Calculated properties

Crystal & Space group & Method & Result \\
\hline
In3Al2P4Sb & Imm2 & DFT-PBEsol & volume 25 Å³ per atom \\
K$_3$CsH$_4$ & I4/mmm, #139 & WC & mean electron effective mass 0.52 electron masses \\